First-principles data

Formula  Symmetry  System  Theory  Remark  Substitution energy [eV]
beta-beryllia  -  B_Be, 1 of 16 replaced  r2SCAN  -  6.85
pyrite-type stannic oxide  -  Fe_Sn, 1 of 8 replaced  PBE  doubtful  2.36
MgCd4ZnS6  No. 156  Hg_Cd (site 3 of 4), 1 of 16 replaced  PBEsol  -  0.93
LaNdH6  R-3m  Y substituting for Nd, 1 in 4  PBE  -  0.10
ordered Na0.5Li0.5NbO3  No. 146  Mg_Li, 1 of 4 replaced  PBE  doubtful: it includes the strain energy of another functional's geometry  -0.09
ordered Ta0.25Nb0.75Sb  No. 8  Zr_Nb (site 2 of 4), 1 of 12 replaced  r2SCAN  doubtful: it includes the strain energy of another functional's geometry  -0.98
In2GaAsSb2  No. 156  Sn_Sb (next to 1 Ga and 3 In), 1 of 8 replaced  MACE-MPA-0 (machine-learned potential)  -  0.42
ordered Sn0.0625Ge0.9375  No. 8  P_Ge (site 9 of 15), 1 of 30 replaced  r2SCAN  doubtful: it includes the strain energy of another functional's geometry  0.56
ZrTiP2Cl2  -  Ga substituting for Ti in a sheet, 1 in 6  r2SCAN  -  2.23
ordered W0.5Mo0.5O3  No. 99  Nb_Mo, 1 of 4 replaced  BLYP  doubtful: it includes the strain energy of another functional's geometry  -0.25
LaYAl2O6  R32  Ti substituting for Y, 1 in 4  MACE-MPA-0 (machine-learned potential)  -  3.58
In2Ga2S3Se  P3m1  Br substituting for S (site 3 of 3), 1 in 12  PBE+D3(BJ)  -  0.80
TaNbO5  Pmc21  Cl substituting for O (next to 1 Nb and 2 Ta), 1 in 20  LDA  doubtful: it includes the strain energy of another functional's geometry  2.89
TaWSSe3  No. 156  P_S, 1 of 4 replaced  MACE-MPA-0 (machine-learned potential)  doubtful: it includes the strain energy of another functional's geometry  1.62
ordered TiS0.5Se1.5  No. 156  Ta_Ti (next to 6 Se), 1 of 8 replaced  PBE  doubtful: it includes the strain energy of another functional's geometry  0.81
Ba2GeSe2Te2  No. 11  I_Te (site 2 of 2), 1 of 8 replaced  PBE  doubtful: it includes the strain energy of another functional's geometry  -0.40